Calculated properties

Within rev-vdW-DF2, an isolated sheet of rhombohedral GeSe (2 layers) is found to have a mean nearest-neighbour (NN) spacing of 2.566 Å, a separation of the outermost nuclei along the surface normal of 5.909 Å and an average interlayer spacing of 4.469 Å.

Within PBE+D3(BJ), Sb on the Se site (next to 3 Ga) in trigonal TlGaSSe [#156] (1 in 8) (remark: doubtful) is found to have an energy of substitution of 1.70 eV.

Cl on the S site in zincblende CdS (1 in 16) was studied in PET-OMAD-S (machine-learned potential), where its energy of substitution equals 0.00 eV.

monoclinic SnGeSb₂Te₅ [#8] was studied in SevenNet-l3i5 (machine-learned potential) (remark: without LO-TO splitting), where its maximum zone-center phonon frequency (no LO-TO splitting) equals 146 cm-1.